Computed values

ZrNb2P [#63]; DFT (r2SCAN); Vzz at the Zr nucleus -4.15 ×10²¹ V/m²; EFG asymmetry parameter η at the Zr site 0.91; magnitude of CQ(Zr) 17.7 MHz; frequency of the uppermost Zr NQR line 4.75 MHz; Vzz at the Nb nucleus 4.30 ×10²¹ V/m²; EFG asymmetry parameter η at the Nb site 0.94
Sr3Rh2Ga9 [#71]; DFT (r2SCAN); DOS at EF 0.33 per eV per atom
Li2HgZnF8 [#12]; DFT (r2SCAN); absolute local spin moment on Hg including SOC 0.20 μ_B; absolute local spin moment on Zn including SOC 0.21 μ_B; total spin mag. moment incl. SO coupling 1.23 μB per formula unit
SbICl4 [#1]; r2SCAN+rVV10; Bader volume averaged over Sb sites 25.1 Å3; Bader volume averaged over I sites 43.1 Å3; Bader volume averaged over Cl sites 32.6 Å3
K5InI6 [#12]; r2SCAN+rVV10; n(K 3p) per atom summed over filled states 6.0; occupied K 3p band center relative to the valence band maximum -13.27 eV; n(In 5s) per atom summed over filled states 2.0; occupied In 5s band center relative to the valence band maximum -2.47 eV; n(In 5p) per atom summed over filled states 1.0; n(I 5p) per atom summed over filled states 5.7
Te2Se [#63]; r2SCAN+rVV10; formation enthalpy 0.1 eV/atom
Hf2CoIrSb2 [#6]; DFT (r2SCAN); n(Hf 5d) per atom summed over filled states 3.1; occupied Hf 5d band center relative to the valence band maximum -2.41 eV; n(Co 3d) per atom summed over filled states 8.1; occupied Co 3d band center relative to the valence band maximum -1.42 eV; n(Ir 5d) per atom summed over filled states 8.1; occupied Ir 5d band center relative to the valence band maximum -3.03 eV
strontium magnesium diphosphate [#14]; r2SCAN shifted to the HSE06 gap; refractive index extrapolated to infinite wavelength 1.60; electronic part of the relative permittivity (εel) 2.55; 589 nm refractive index 1.61; static electronic birefringence 0.013; refractive-index anisotropy at 589 nm 0.014; νd 84
InGaAl2O6 [C2/c]; DFT (r2SCAN); valence-band hole effective mass at an angle of 7° to a 1.1 m0; m* of holes at 7° from the normal to (001) 3.6 m0; m*h,b 19 m0
Rb2BiInTe4 [#121]; r2SCAN+rVV10; Vzz at the Rb nucleus 3.42 ×10²¹ V/m²; EFG asymmetry parameter η at the Rb site 0.48; magnitude of CQ(Rb) 11.1 MHz; frequency of the uppermost Rb NQR line 5.74 MHz; Vzz at the Bi nucleus 0.46 ×10²¹ V/m²; EFG asymmetry parameter η at the Bi site 0.00
AgNiCo4S8 [#216]; DFT (r2SCAN); Bader volume averaged over Ag sites 18.9 Å3; Bader volume averaged over Ni sites 13.1 Å3; Bader volume averaged over Co sites 9.2 Å3; Bader volume averaged over S sites 18.6 Å3
VFe3Si2 [P-3m1]; DFT (r2SCAN); dNN(Fe–Si) 2.34 Å; dNN(V–Fe) 2.41 Å
Y2Pt3Ge [#166]; DFT (r2SCAN); modulus of elasticity in shear 71.6 GPa; Young modulus 187 GPa; Poisson coefficient 0.30; ρ_calc 12.5 g/cm3; inverse volume compressibility 159 GPa; Ranganathan–Ostoja-Starzewski anisotropy index 0.56
CaCu5-type GdFe5 [P6/mmm]; DFT (r2SCAN); shortest Fe–Fe bond length 2.47 Å; dNN(Gd–Fe) 2.98 Å
CoHfF6 [#148]; r2SCAN+U shifted to the HSE06 gap; direct absorption onset at α = 1 μm⁻¹ 6.40 eV; theoretical absorption onset relative to the band gap 1.19 eV; direct absorption onset at α = 10 μm⁻¹ 7.16 eV; direct-transition absorption coefficient α(589 nm) 0.00 per μm; limiting efficiency of a 0.5-micrometre-thick solar cell based on the direct absorption spectrum 0.0 %
PbY2CdO6 [#146]; DFT (r2SCAN); effective mass of holes in the a–b plane 5.4 m0; effective mass of holes in the c direction 3.2 m0
Sc2FeGa [P4/mmm]; DFT (r2SCAN); largest sphere-integrated spin magnetisation 2.43 μ_B
Y3Zn3Al2 [#63]; DFT (r2SCAN) (remark: metallic, and in good metals electrons carry most of the heat); Pugh's ratio B/G 1.76; vl 5.05 km s⁻¹; transverse sound velocity 2.87 km s⁻¹; Debye velocity 3.19 km s⁻¹; Debye temperature TD 343 K; theoretical minimum κL 0.78 W m⁻¹ K⁻¹
LaY4Al2 [#166]; DFT (r2SCAN); interband ε2 at 0.5 eV 49; interband ε2 at 0.75 eV 37; interband ε2 at 1 eV 37; interband ε2 at 1.25 eV 28; interband ε2 at 1.5 eV 23; interband ε2 at 2 eV 25
Ba8Sb4H2O [I4/mmm]; r2SCAN with spin–orbit coupling; spin splitting ΔEVB 0.00 meV; valence-band spin-splitting constant 0.00 eV Å; spin splitting of the conduction band 0.00 meV; CB spin-splitting coefficient α 0.00 eV Å
Pd3CuAl [#63]; DFT (r2SCAN); 450 nm reflectance 53 %; 550 nm reflectance 58 %; 633 nm reflectance 61 %; 650 nm reflectance 62 %
Ca3Pd4Bi2 [#12]; DFT (r2SCAN); CIELAB lightness L* 76; redness (a*) 1; CIELAB yellow-blue coordinate b* 10; chroma in the CIE L*a*b* colour space 10
NiPd3 [#139]; DFT (r2SCAN); n(Ni 3d) per atom summed over filled states 8.7; occupied Ni 3d band centre relative to EF -2.04 eV; n(Pd 4d) per atom summed over filled states 9.3; occupied Pd 4d band centre relative to EF -2.87 eV
FeOs2O8 [P-3]; hybrid DFT (HSE06); theoretical band gap in one spin channel 3.90 eV